Hf2TiN3 (C2/c) was studied in WC, where its calculated electronic band gap equals 0.00 eV.
Hg2PCl (P3m1) (on the lattice of Cd2PCl) was studied in LDA, where its calculated electronic band gap equals 0.00 eV.
Zn2PCl (P3m1) was studied in PBE+D3, where its lowest ω_opt(Γ) (< 0 if imaginary) equals 49.78 cm-1.
Within SevenNet-0 (machine-learned potential), MoCoCu2 (Amm2) (+1% uniaxial strain parallel to [100]) is found to have an atomic volume of 12.6 Å^3/atom.
Within PBEsol, K2TaNbO6 (P4/mmm) (under 4 GPa pressure) is found to have an atomic volume of 12.4 Å^3/atom.
Within SevenNet-l3i5 (machine-learned potential), Ba2InNbO6 (P4/mmm) (+2% biaxial strain in the (001) plane) is found to have an atomic volume of 15.4 Å^3/atom.
AgH4YO4 (P2/m) was studied in PBE+D3(BJ), where its atomic volume equals 10.6 Å^3/atom.
Within PBEsol, WC2 (P6222) (remark: doubtful) is found to have a N(EF) of 0.317 states/eV per atom.